Task: estimate the HSEsol result for a neutral B interstitial in CoGa5 (I4/mcm) (24-atom cell).
Answer: density of states within about 0.4 eV of the Fermi level 0.175 states/eV per atom

Q: What does optB88-vdW give for a Sb<sub>P</sub> center (4-fold site) in Ca<sub>2</sub>Pt<sub>7</sub>GaP<sub>3</sub> (F222) (substituted fraction x = 1/12)?
A: The density of states within about 0.4 eV of the Fermi level is 0.348 states/eV per atom.

Task: estimate the r2SCAN+SOC result for a Ta<sub>Sc</sub> center (14-fold site) in Sc<sub>4</sub>Pt<sub>2</sub>NiZn (R-3m) (substituted fraction x = 1/16).
Answer: substitution energy 1.44 eV

Q: What does PBEsol give for the (001) Ti<sub>2</sub>As surface (Pnma) (slab thickness = 16.3 Å)?
A: The surface energy is 1.99 J/m².

Task: estimate the SCAN result for the (101) surface of Zn2SiO4 (I-42m) (8.1 Å film).
Answer: ionization potential 7.32 eV

Task: estimate the PBEsol result for the (010) La<sub>2</sub>ScInO<sub>6</sub> surface (P2<sub>1</sub>/c) (slab thickness = 5.7 Å).
Answer: electron affinity 2.01 eV

Q: What does MS-PBEl give for the (100) WPt<sub>3</sub> surface (Pmmn) (slab thickness = 6.8 Å)?
A: The density of states within about 0.2 eV of the Fermi level is 0.726 states/eV per atom.

Q: What does r2SCAN give for N substituting for O (site 11 of 14) in La2Si2O7 (P1) (1 in 28)?
A: The lattice constant a is 6.791 Å, the lattice constant b is 6.960 Å, the lattice constant c is 7.023 Å, the mean distance from the doped site to its nearest neighbour is 1.692 Å and the change in volume per atom is 0.717 %.

Q: What does r2SCAN give for a neutral In<sub>Sb</sub> center (site 4 of 5) in In<sub>5</sub>AlAsSb<sub>5</sub> (Cm) (36-atom host supercell)?
A: The mean outward shift of the defect site's first shell of neighbours is -0.028 Å and the largest shift of a host atom is 0.138 Å.

Task: estimate the HSE06 result for Ta<sub>4</sub>Pd (P-1).
Answer: density of states within about 0.4 eV of the Fermi level 0.671 states/eV per atom

Task: estimate the PBEsol result for Ba<sub>2</sub>Mg<sub>6</sub>Sn<sub>3</sub> (P-62m).
Answer: computed band gap 0.00 eV

Task: estimate the r2SCAN+SOC result for the (010) Mg<sub>2</sub>Ir<sub>3</sub>Zn<sub>3</sub> surface (Amm2) (slab thickness = 17.8 Å).
Answer: work function 4.59 eV

Task: estimate the HSE06 result for the (11-20) Y<sub>2</sub>C electride surface (R-3m) (slab thickness = 5.3 Å).
Answer: computed band gap 0.00 eV
When bulk Y2C (R-3m) is measured, the band gap is 0 eV (metallic, no gap).

Task: estimate the r2SCAN result for a neutral Y<sub>Sc</sub> center in YScO<sub>2</sub> (R-3m) (28-atom host supercell).
Answer: mean outward shift of the defect site's first shell of neighbours 0.132 Å and largest shift of a host atom 0.132 Å

Q: What does LDA give for La6Mn2InGaS14 (P3) (remark: not the ground state)?
A: The net magnetic moment is 0.42 μB per atom.

Q: What does HISS give for Sr3RhN3 (P63/m) (remark: doubtful)?
A: The computed smallest direct gap is 0.728 eV.

Q: What does SevenNet-l3i5 (machine-learned potential) give for a neutral Va<sub>Pd</sub> center in Rb<sub>2</sub>PdF<sub>3</sub>Br (Amm2) (28-atom supercell, elemental reference states)?
A: The formation energy is 1.94 eV.

Task: estimate the optB88-vdW result for a neutral Ge-on-Ni antisite in Pt2Ni2GeSi (P4mm) (24-atom cell, from the pure elements) (remark: doubtful: it includes the strain energy of another functional's geometry).
Answer: formation energy 3.82 eV

Q: What does r2SCAN give for FeBi2F8 (C2/m)?
A: The net magnetic moment is 0.36 μB per atom.

Q: What does PBEsol give for a Si<sub>Sb</sub> center in Rh<sub>4</sub>Zn<sub>3</sub>Sb (I4/mmm) (substituted fraction x = 1/4)?
A: The density of states within about 0.4 eV of the Fermi level is 0.266 states/eV per atom.

Q: What does WC give for In substituting for Mg in BaCa2Mg (P4/mmm) (1 in 8)?
A: The density of states within about 0.4 eV of the Fermi level is 1.128 states/eV per atom.

Task: estimate the r2SCAN result for CsCl<sub>2</sub> (I4/mmm).
Answer: formation energy -1.58 eV per atom

Q: What does r2SCAN+D3(BJ) give for a Sb<sub>S</sub> center (next to 1 In, 2 Mg and 1 Sc) in MgScInS<sub>4</sub> (Imma) (substituted fraction x = 1/16)?
A: The substitution energy is 3.75 eV.

Q: What does PBEsol give for the (100) surface of Na2TlNbO4 (I-42m) (5.9 Å film)?
A: The surface energy is 0.45 J/m².

Q: What does PBEsol give for Co substituting for Ni in ZrNi4In (F-43m) (1 in 16)?
A: The density of states within about 0.4 eV of the Fermi level is 0.856 states/eV per atom.

Q: What does LDA give for a neutral F<sub>i</sub> center in Ag<sub>5</sub>InF<sub>8</sub> (I-4) (28-atom host supercell)?
A: The computed widest gap near the Fermi level is 0.207 eV and the computed gap between filled and empty levels is 0.000 eV.

Task: estimate the LDA result for a F<sub>O</sub> center in BaRuO<sub>3</sub> (P6<sub>3</sub>mc) (x_F = 16.7%).
Answer: density of states within about 0.4 eV of the Fermi level 0.537 states/eV per atom

Q: What does HSE06 give for a neutral Va<sub>Te</sub> center (site 1 of 3) in TaW<sub>3</sub>Se<sub>5</sub>Te<sub>3</sub> (P3m1) (48-atom host supercell) (remark: doubtful: the cells may differ in a second way, such as a distortion that only some of them made, so their differences needn't come from the stated change)?
A: The density of states within about 0.4 eV of the Fermi level is 0.205 states/eV per atom.

Q: What does HSE06 give for a N<sub>O</sub> center (next to 2 Ta) in Ba<sub>2</sub>FeTaO<sub>6</sub> (P4/mmm) (substituted fraction x = 1/24) (remark: not the ground state; doubtful)?
A: The net spin moment of the cell is 19 μB.

Q: What does MACE-MPA-0 (machine-learned potential) give for BaPtZn (P-6m2)?
A: The shear modulus (Hill average) is 19.61 GPa, the Young's modulus (Hill average) is 51.91 GPa, the elastic constant C11 is 86.02 GPa, the elastic constant C12 is 54.29 GPa, the elastic constant C13 is 31.51 GPa and the elastic constant C33 is 56.23 GPa.

Task: estimate the PET-OMat-S (machine-learned potential) result for a neutral C<sub>i</sub> center in CsC (P31m) (supercell size: 36 atoms, chemical potential limit: C-rich).
Answer: formation energy 0.51 eV

Task: estimate the r2SCAN+rVV10 result for I substituting for S (site 1 of 6) in Na2In2SiS6 (Cc) (1 in 24).
Answer: net spin moment of the cell 1 μB and largest spin moment on one atom 0.244 μB